Computed values

According to rev-vdW-DF2//r²SCAN+rVV10, the reaction O-H* + O-SiH2(NEt2)* → (O)2SiH2* + HNEt2 (later ligand exchange; following O-H* + SiH2(NEt2)2 → O-SiH2(NEt2)* + HNEt2; the grafted Si is bonded to one O of the surface) on hydroxylated monoclinic-phase HfO$_{2}$($\bar{1}$11) at 2.3 terminal plus 2.3 bridging OH per nm² (cell area 1.31 nm²) (remark: not checked against measurements) has an energy of reaction to the separated products at the best site found of 0.55 eV.
At the r²SCAN-D4//ωB97X-D3(BJ) level, the gas-phase reaction MoOCl4 + SiF(OH)(OSiH3)2 → Mo(OSiF(OSiH3)2)(OH)Cl4 (second reactant: a molecular model of a silanol beside a fluoride; surface modeled: silica) (remark: not checked against measurements) shows a molar reaction enthalpy Δ$_{r}$H at T = 298 K of 8.4 kJ/mol.
According to LAK on r²SCAN geometries, a Zn atom (bonded to 4 O; 3.59 Å from the defect) at an O vacancy holding one H (charge -1; as H on metal; the missing O was bonded to 2 In, 1 Ga and 1 Zn; nearest metals Zn at 2.0 Å, In at 2.2 Å, In at 2.3 Å, Ga at 2.5 Å and Ga at 3.3 Å) in non-crystalline In–Ga–Zn oxide with [In]:[Ga]:[Zn] = 4:1:1 (remark: such values missed their lab check; a learned potential made the glass; it may ionize in a larger cell; metals trap two of the electrons, and in HSE06 such forms are almost never as stable as charge +1; the sign means little, as η is near 1) has a C_Q (e²qQ/h) of ⁶⁷Zn of -23.2 MHz.
At the LAK on r²SCAN geometries level, a Ga atom (bonded to 4 O; 3.37 Å from the defect) at an O vacancy (charge +2; the missing O was bonded to 2 Ga and 1 Zn; nearest metals Ga at 1.9 Å, Zn at 2.1 Å, Ga at 2.6 Å, Ga at 3.4 Å and Ga at 3.4 Å) in non-crystalline In–Ga–Zn oxide with [In]:[Ga]:[Zn] = 1:4:1 (remark: such values missed their lab check; a learned potential made the glass; includes a lasting rearrangement of the glass; the sign means little, as η is near 1) shows a ⁷¹Ga quadrupolar coupling constant C_Q of 10.1 MHz.
At the DD-r²SCAN level, the C$_{O}$–F$_{O}$ complex in alpha-Al$_{2}$O$_{3}$ in R$\bar{3}$c, #167 (most stable configuration of each charge state) (remark: the supercell may bias an open shell's anisotropy; not checked against measurements) shows a lowest eigenvalue of the elastic dipole tensor in charge state 0 (positive for lattice expansion) of 8.3 eV, a middle principal value of the elastic dipole tensor P$_{ij}$ at q = 0 (positive = expands the crystal) of 11.7 eV and a largest principal value of the elastic dipole tensor in charge state 0 (positive for lattice expansion) of 18.6 eV.
At the LDA level, layered hexagonal phase of AlN containing magnesium at 25% and tantalum at 12.5% of the cation sites, constrained to stay flat (epitaxially strained to the (0001) plane of the wurtzite phase at -3% biaxial strain, single Al$_{30}$Mg$_{12}$Ta$_{6}$N$_{48}$ SQS) (remark: not checked against measurements) shows an energy relative to the wz film of 424.8 meV per formula unit.
According to LAK ΔSCF on r²SCAN geometries, an In atom (with a share of the trapped electrons; neighbours O at 2.09, 2.23, 2.28 and 2.32 Å; nearest metal Zn at 3.12 Å; 2.8 Å from the defect) at interstitial H (charge -1; as a hydroxyl; nearest metals In at 2.4 Å, In at 2.6 Å, Zn at 2.7 Å, Zn at 2.7 Å and In at 2.8 Å) in amorphous In-Zn oxide (In:Zn = 2:1) (remark: not checked against measurements; a learned potential made the glass; it may ionize in a larger cell; metals trap two of the electrons, and in HSE06 such forms are almost never as stable as charge +1; without the cell's charged background, about 0.2 eV higher per unit of positive charge) has a core-electron binding energy shift ΔCEBE of In 3d from the In mean in the defect-free film of -1.09 eV.
According to r²SCAN on r²SCAN+rVV10 geometries, a surface Ge atom (bonded to Cl and Si, and to F and N of the adsorbate; 1.2 Å below the adsorbate-free surface's top heavy atom) beside reacted NF3 (split into FN (on Ge and Si), F (on Si) and F (on Ge)) on Si$_{0.5}$Ge$_{0.5}$(100)(2×1) surface with one chlorine atom bonded to each end of every dimer (adsorbed at a surface density of 0.82 × 10¹⁴ per cm²) (remark: one random arrangement of the alloy; other products may be lower) has a ground-state QTAIM charge of Ge of 1.51 e and a Bader charge on Ge in the core-hole state, including the charge of the hole of 1.53 e.
According to rev-vdW-DF2, the reaction Rh(CH2CHCH2)(CO)2* → Rh(CO)2* + CH2CHCH2* on Si-terminated MnP-type RhSi(011) (axes b < a < c) precovered with 20.2 Rh per nm² (supercell area of 1.58 nm²) (remark: the surface itself rearranges) has a Rh-C separation at the saddle point for the dissociating bond of 2.38 Å, a ν‡ (magnitude of the imaginary frequency, fixed slab) of 76 1/cm, a net Bader charge of the adsorbate at the transition state of -0.44 e and an E$_{ZPE}$(TS) − E$_{ZPE}$(IS) of -0.03 eV.
At the r²SCAN level, the Hf$_{Si}$–Hf$_{Si}$ complex in β-Si$_{3}$N$_{4}$ (in the q = 0 charge state) shows a net atomic charge from Bader analysis for one N atom 1.1 Å from the center of the defect of -1.89 e, a net atomic charge from Bader analysis for one N atom 2.2 Å from the center of the defect of -2.14 e, a net atomic charge from Bader analysis for one N atom 2.5 Å from the center of the defect of -2.14 e, a net atomic charge from Bader analysis for one N atom 2.7 Å from the center of the defect of -2.12 e, a net atomic charge from Bader analysis for one N atom 2.9 Å from the center of the defect of -2.31 e and a net atomic charge from Bader analysis for one N atom 3.1 Å from the center of the defect of -2.12 e.
At the RPBE//rev-vdW-DF2 level, cleavage of Si$_{3}$H$_{8}$* into SiH$_{3}$SiH$_{2}$SiH$_{2}$* + H* on a NiSi$_{2}$(111) slab terminated by Si and pre-covered by 5.2 CH$_{2}$CHCH$_{2}$ per nm² (supercell area of 1.15 nm²) (remark: not checked against measurements; the surface itself rearranges; the layer has a lower arrangement that the search missed; the search may have missed a lower arrangement of the layer) shows a reaction energy for separately adsorbed reactants and products of 0.57 eV.
At the binary-encounter-Bethe (BEB) theory on Hartree-Fock orbitals with an ωB97M-V threshold level, gaseous Pt(CO)3(py) (name: tricarbonyl(pyridine)platinum) (remark: not checked against measurements) shows a total ionisation cross section σ$_{ion}$ for 70 eV electrons of 25.1 Å², a total ionisation cross section σ$_{ion}$ for 100 eV electrons of 25.1 Å², a total ionisation cross section σ$_{ion}$ for 200 eV electrons of 20.8 Å², a total ionisation cross section σ$_{ion}$ for 500 eV electrons of 12.7 Å² and a total ionisation cross section σ$_{ion}$ for 1000 eV electrons of 7.81 Å².